BaSi2 in P4332 was studied in r2SCAN, where its shear modulus equals 38 GPa and its Young modulus equals 94 GPa.